melilite-type Sr2ZnSi2O7, H in an interstitial position (H_{i}), in the growth environment that most promotes this defect by r2SCAN with HSE06 band edges => formation energy for E_F in the middle of the band gap 1.26 eV
diamond cubic Si, O-N pair (O_{i}–N_{i}) by HSE06 => binding energy of the complex (energy cost of separating the pair) for (N_{i}–O_{i})^{1+} formed from N_{i}^{1+} + O_{i}^{0} 1.93 eV, binding energy of the complex (energy cost of separating the pair) for (N_{i}–O_{i})^{1-} formed from N_{i}^{1-} + O_{i}^{0} 1.17 eV
ZnSb2F8 [C2/m] by HSE06 => calculated E_g (monolayer) 6.13 eV
LaAu3F12 (10-11) surface [#167], top layer F, then F and F by r2SCAN => outward displacement of the outermost F atoms relative to the slab centre 0.07 angstrom
LaMnCuGe2 (001) surface [#119], top layer a half-occupied layer of La, then Ge by r2SCAN => surface energy γ 1.27 J m⁻²
YCdInS4 [#74], neutral missing Y atom (V_{Y}), Y-rich regime by r2SCAN => energy of formation 8.94 eV
orthorhombic YF3 [#62], Au interstitial migration, charge state -1 by HSE06 => three-dimensional migration energy 0.92 eV
zinc blende CdTe, Na-Na pair (Na_{Cd}–Na_{Cd}) by HSE06 => metastable ε(2-/1-) − E_v 0.41 eV, metastable E_c − ε(2-/1-) 1.11 eV
MgZn3S4 (001) surface [#121], top layer a half-occupied layer of Zn, then 2 S, from the bulk band edges by r2SCAN => conduction band minimum below the vacuum level 3.11 eV
zircon-type ScPO4 [#141], Sc interstitial (Sc_{i}) by r2SCAN with HSE06 band edges => N_unpaired (q = +3) 0.00, N_unpaired (q = +2) 1, N_unpaired (q = +1) 0.00, N_unpaired (q = 0) 1
Cu2In2Se3S [C2], (110) surface, ending in Se over In, from the bulk band edges by r2SCAN => conduction band minimum below the vacuum level 4.98 eV
wurtzite GaN, Ca-C pair (Ca_{Ga}–C_{N}) by HSE06 => binding energy of the complex (energy cost of separating the pair) for (C_{N}–Ca_{Ga})^{2+} formed from C_{N}^{1+} + Ca_{Ga}^{1+} 2.38 eV, binding energy of the complex (energy cost of separating the pair) for (C_{N}–Ca_{Ga})^{1-} formed from C_{N}^{0} + Ca_{Ga}^{1-} 0.59 eV, binding energy of the complex (energy cost of separating the pair) for (C_{N}–Ca_{Ga})^{2-} formed from C_{N}^{1-} + Ca_{Ga}^{1-} -1.33 eV
ZrGeO4 [I41/amd], (101) surface, ending in Zr over 2 O by r2SCAN => surface energy γ 1.49 J m⁻²
Na3Tm2InSe6 [#12], N-for-Se substitution (N_{Se}), lattice site 4i, frac. coords [0.25, 0, 0.73] by DD-RSH-CAM (remark: 4f levels left out) => ε(1-/1+) − E_v 0.81 eV, E_c − ε(1-/1+) 1.86 eV
A-type La2O3, vacancy-Sr pair (V_{La}–Sr_{La}) by PBE0 => binding energy of the complex (energy cost of separating the pair) for (Sr_{La}–V_{La})^{4-} formed from Sr_{La}^{1-} + V_{La}^{3-} -0.32 eV
AgCr2Te4 (110) surface [#227], top layer a half-occupied layer of Cr, then Te by r2SCAN+rVV10 => magnetic moment within the atomic spheres of the uppermost Cr atoms 3.49 Bohr magnetons
Cr2(SO4)3 (0001) surface [#148], top layer CrO3, then 3 O by r2SCAN+U => magnetic moment within the atomic spheres of the uppermost Cr atoms 2.43 Bohr magnetons
Gd2CCl (10-14) surface [#166], top layer Gd, then CCl by r2SCAN => surface energy γ 0.91 J m⁻²
Sr2PbO4 (010) surface [#55], top layer O, then Sr, from the bulk band edges by HSE06 => ionization energy 5.10 eV
BaBeF4 (100) surface [#62], top layer Ba, then F by r2SCAN => energy of filled surface states above the top of the valence band 0.36 eV, tensile surface stress τ averaged over in-plane directions 0.0 N/m
Sr2CoOsO6 (001) surface [#87], top layer CoOsO4, then Sr2O2 by r2SCAN => electron work function 4.87 eV
C12H14O16Zn3 (100) surface [#2], top layer ZnO, then H by r2SCAN+rVV10 => calculated electronic band gap of the surface 4.76 eV
LiCaGaN2 (010) surface [#14], top layer LiN, then CaGaN, from the bulk band edges by r2SCAN => ionization energy 3.35 eV
KAuF6 (01-12) surface [#166], top layer F, then 2 F by r2SCAN => surface energy γ 0.18 J m⁻²